The etch step (*Ge)SiH2(OH) + HF(g) + H2O(g) → *GeH + H2O(g) + SiH2F(OH)(g) (HF breaking the last Si-Ge back bond, with H2O as the proton's relay) on Ge(111) surface with each topmost Ge atom bonded to one H atom (1.25 nm² cell) was studied in transition-state theory on rev-vdW-DF2//r2SCAN+rVV10 (remark: r2SCAN+rVV10 missed its lab check on barriers), where its log₁₀ of the surface reaction rate constant k (s⁻¹) from the adsorbed state at 25 °C equals -4.9, its log₁₀ of the surface reaction rate constant k (s⁻¹) from the adsorbed state at 250 °C equals 1.5 and its log₁₀ of the surface reaction rate constant k (s⁻¹) from the adsorbed state at 600 °C equals 4.8. Within transition-state theory on HSE06-D3(BJ)//r2SCAN+rVV10 with a CCSD(T) cluster correction, the reaction O-H* + O-B(OiPr)2* → (O)2B(OiPr)* + iPrOH (later ligand exchange; following O-H* + B(OiPr)3 → O-B(OiPr)2* + iPrOH; the grafted B is bonded to one O of the surface) on amorphous SiO₂ with a surface OH density of 4.1 nm⁻² (1.45 nm² cell) (remark: r2SCAN+rVV10 missed its lab check on barriers; one patch of a glass that a learned potential made) is found to have a log₁₀(k/s⁻¹) for barrier crossing at 100 °C of 0.0, a log₁₀(k/s⁻¹) for barrier crossing at 200 °C of 2.6, a log₁₀(k/s⁻¹) for barrier crossing at 300 °C of 4.3 and a log₁₀(k/s⁻¹) for barrier crossing at 400 °C of 5.5. Within transition-state theory on r2SCAN+rVV10, the reaction N-H* + GeMe4 → N-GeMe3* + CH4 (first ligand exchange) on β-Si₃N₄(0001) (NH₂: 6.0/nm², NH: 6.0/nm²) (1.50 nm² cell) (remark: this method missed its lab check on barriers) is found to have a log10 k for the surface reaction of the adsorbed reactant (k in s⁻¹, 100 °C) of -19.8, a log10 k for the surface reaction of the adsorbed reactant (k in s⁻¹, 200 °C) of -13.0, a log10 k for the surface reaction of the adsorbed reactant (k in s⁻¹, 300 °C) of -8.6 and a log10 k for the surface reaction of the adsorbed reactant (k in s⁻¹, 400 °C) of -5.5. Within transition-state theory on RPBE//r2SCAN+rVV10, the reaction H* + H* → H2(g) (recombinative desorption) at two bonded surface atoms (Ga-H and N-H) on otherwise bare GaN (10-10) face strained −1.5% parallel to the surface (1.28 nm² cell) (remark: r2SCAN+rVV10 missed its lab check on barriers) is found to have a log10 of the rate constant in s⁻¹ at 700 °C of 1.4, a log10 of the rate constant in s⁻¹ at 900 °C of 3.4 and a log10 of the rate constant in s⁻¹ at 1100 °C of 4.9. Within transition-state theory on rev-vdW-DF2//r2SCAN+rVV10, the reaction F* + H* → HF(g) (recombinative desorption) at the two atoms of one dimer (Ge-F and Sn-H) on Cl/Ge(001)-(2×1), Cl-covered everywhere but the reaction site (2.56 nm² cell) (remark: r2SCAN+rVV10 missed its lab check on barriers) is found to have a log10 of the rate constant in s⁻¹ at 300 °C of 1.3, a log10 of the rate constant in s⁻¹ at 400 °C of 3.0 and a log10 of the rate constant in s⁻¹ at 500 °C of 4.3. The reaction N-H* + N-Ta(NH2)4* → (N)2Ta(NH2)3* + NH3 (condensation; following N-H* + TaCl5 → N-TaCl4* + HCl and then N-TaCl4* + NH3 → N-TaCl3(NH2)* + HCl and then N-TaCl3(NH2)* + NH3 → N-TaCl2(NH2)2* + HCl and then N-TaCl2(NH2)2* + NH3 → N-TaCl(NH2)3* + HCl and then N-TaCl(NH2)3* + NH3 → N-Ta(NH2)4* + HCl; the grafted Ta is bonded to one N of the surface) on AlN(10-10), outermost Al atoms each bonded to one NH₂, outermost N atoms each bonded to one H (0.93 nm² cell) was studied in transition-state theory on ωB97M-V//r2SCAN+rVV10 (remark: not checked against measurements; a surface group had already gained or lost an atom, unlike in the equation; the products lie above the transition state; the starting fragment isn't quite the equation's), where its log₁₀ of the first-order rate constant for crossing the barrier from an intermediate, in s⁻¹, at 100 °C equals 5.2, its log₁₀ of the first-order rate constant for crossing the barrier from an intermediate, in s⁻¹, at 200 °C equals 6.8, its log₁₀ of the first-order rate constant for crossing the barrier from an intermediate, in s⁻¹, at 300 °C equals 7.8 and its log₁₀ of the first-order rate constant for crossing the barrier from an intermediate, in s⁻¹, at 400 °C equals 8.6. The reaction O-Al(NMe2)2* + H2O → O-Al(NMe2)(OH)* + HNMe2 (co-reactant's ligand exchange; following O-H* + Al(NMe2)3 → O-Al(NMe2)2* + HNMe2; the grafted Al is bonded to one O and one OH of the surface) on hydroxylated Al₂O₃(0001) of the α phase, with 15.3 bridging OH groups per nm² (1.37 nm² cell) was studied in transition-state theory on rev-vdW-DF2//r2SCAN+rVV10 (remark: r2SCAN+rVV10 missed its lab check on barriers), where its log k (k in s⁻¹) for crossing the barrier from an intermediate, 100 °C equals 7.6, its log k (k in s⁻¹) for crossing the barrier from an intermediate, 200 °C equals 8.5, its log k (k in s⁻¹) for crossing the barrier from an intermediate, 300 °C equals 9.2 and its log k (k in s⁻¹) for crossing the barrier from an intermediate, 400 °C equals 9.6. The reaction PH* → P* + H* (decomposition of an adsorbed fragment; the group's H moves to a surface Si atom that is two bonds from its site) bridging the two atoms of one dimer (Si and Si) on otherwise clean pseudomorphic Si₀.₅Ge₀.₅(001)-2×1 on Si (−2.0% in-plane strain) (2.36 nm² cell) was studied in transition-state theory on r2SCAN+rVV10 (remark: this method missed its lab check on barriers; one random arrangement of the alloy), where its log10 of the rate constant in s⁻¹ at 400 °C equals 7.1, its log10 of the rate constant in s⁻¹ at 600 °C equals 8.4, its log10 of the rate constant in s⁻¹ at 800 °C equals 9.2 and its log10 of the rate constant in s⁻¹ at 1000 °C equals 9.8. Within transition-state theory on HSE06-D3(BJ)//r2SCAN+rVV10, the reaction NH2* + H* → NH3(g) (recombinative desorption) at two neighbouring top atoms (Ga-NH2 and Ga-H) on otherwise hydrogen-covered Al₀.₅Ga₀.₅N(0001) surface (H on three top atoms in four, 1.02 nm² cell) (remark: r2SCAN+rVV10 missed its lab check on barriers; one random arrangement of the alloy; the products lie above the transition state; the surface rearranged as it relaxed) is found to have a log₁₀ k from the initial state at 700 °C, with k in s⁻¹ of 4.3, a log₁₀ k from the initial state at 900 °C, with k in s⁻¹ of 5.9 and a log₁₀ k from the initial state at 1100 °C, with k in s⁻¹ of 7.1. The reaction AsH2* → AsH* + H* (decomposition of an adsorbed fragment; the group's H moves to a surface P atom that is three or more bonds from its site, and its As atom bonds to a surface P atom that is three or more bonds from its site) at two bonded surface atoms (Ga-AsH2 and P-H) on otherwise adsorbate-free GaP(110) (1.25 nm² cell) was studied in transition-state theory on rev-vdW-DF2//r2SCAN+rVV10 (remark: r2SCAN+rVV10 missed its lab check on barriers; the saddle may be that of another motion), where its log₁₀(k/s⁻¹) for barrier crossing at 400 °C equals 3.0, its log₁₀(k/s⁻¹) for barrier crossing at 550 °C equals 4.8 and its log₁₀(k/s⁻¹) for barrier crossing at 700 °C equals 6.0. The ligand transfer Cl* + Sn(acac)2 → acac* + SnCl(acac), which hands acac to a top La atom (originally bonded to 8 Cl) on (10-10) facet of LaCl₃ (1.96 nm² cell) was studied in transition-state theory on r2SCAN+rVV10 (remark: this method missed its lab check on barriers; the products lie above the transition state), where its log10 of the first-order rate constant in s⁻¹ for barrier crossing from an intermediate at 150 °C equals 9.0, its log10 of the first-order rate constant in s⁻¹ for barrier crossing from an intermediate at 250 °C equals 9.6 and its log10 of the first-order rate constant in s⁻¹ for barrier crossing from an intermediate at 350 °C equals 10.1. The reaction I* + H* → HI(g) (recombinative desorption) at the two atoms of one dimer (Si-I and Si-H) on otherwise saturated Cl/Si(001)-(2×1) surface (2.36 nm² cell) was studied in transition-state theory on HSE06-D3(BJ)//r2SCAN+rVV10 (remark: r2SCAN+rVV10 missed its lab check on barriers; the products lie above the transition state; the saddle may be that of another motion), where its log₁₀(k/s⁻¹) for barrier crossing at 400 °C equals -3.9, its log₁₀(k/s⁻¹) for barrier crossing at 600 °C equals 0.2, its log₁₀(k/s⁻¹) for barrier crossing at 800 °C equals 2.8 and its log₁₀(k/s⁻¹) for barrier crossing at 1000 °C equals 4.5. Within transition-state theory on r2SCAN+rVV10, the etch step *TiF + *F → TiF2(g) (the Ti is an adatom, and takes F from the terrace) on Ti(0001) with 3.4 F per nm² on its terrace (1.19 nm² cell) (remark: not checked against measurements; r2SCAN+rVV10's magnetism here may be an artefact; the products lie above the transition state) is found to have a log10 of the rate constant for crossing the barrier (in s⁻¹) at 25 °C of 2.1, a log10 of the rate constant for crossing the barrier (in s⁻¹) at 250 °C of 6.8 and a log10 of the rate constant for crossing the barrier (in s⁻¹) at 600 °C of 9.3. The reaction CH3* + H* → CH4(g) (recombinative desorption) at two bonded surface atoms (In-CH3 and As-H) on otherwise adsorbate-free InAs(110) surface (1.57 nm² cell) was studied in transition-state theory on rev-vdW-DF2//r2SCAN+rVV10 (remark: r2SCAN+rVV10 missed its lab check on barriers), where its log10 of the rate constant in s⁻¹ at 400 °C equals 2.6, its log10 of the rate constant in s⁻¹ at 550 °C equals 4.5 and its log10 of the rate constant in s⁻¹ at 700 °C equals 5.8.